First-principles data

| formula | space group | theory | result | experiment |
|---|---|---|---|---|
| KRbSr2Cl6 | Cmmm | DFT-PBE | shear modulus (Hill average) 9.08 GPa; Young's modulus (Hill average) 23.72 GPa; highest zone-centre vibration of the computed cell 224.4 cm⁻¹; Poisson's ratio (Hill average) 0.306; longitudinal speed of sound in a polycrystal 3.634 km/s; transverse speed of sound in a polycrystal 1.921 km/s | - |
| Hf₂ZrCN₂ | Imm2 | PET-OMAD-S (machine-learned potential) | shear modulus (Hill average) 157.7 GPa; Young's modulus (Hill average) 388.6 GPa; Poisson's ratio (Hill average) 0.232; longitudinal speed of sound in a polycrystal 6.284 km/s; transverse speed of sound in a polycrystal 3.712 km/s; elastic Debye temperature 537.7 K | - |
| Y3Sc2InN6 | P3m1 | PET-OMat-S+D3(BJ) (machine-learned potential) | shear modulus (Hill average) 113.5 GPa; Young's modulus (Hill average) 279.1 GPa; elastic constant C11 334.4 GPa; elastic constant C12 96.93 GPa; elastic constant C13 87.89 GPa; elastic constant C33 332.7 GPa | - |
| cubic aluminium arsenide | - | DFT (r2SCAN) | shear modulus (Hill average) 45.21 GPa; Young's modulus (Hill average) 113.3 GPa; elastic constant C11 117.6 GPa; elastic constant C12 56.12 GPa; elastic constant C44 58.54 GPa | shear modulus = 44 GPa, Young's modulus = 116 GPa, C11 = 119.3 GPa (zinc blende, 300 K), C12 = 57.2 GPa (zinc blende, 300 K), C44 = 59.5 GPa (zinc blende, 300 K) |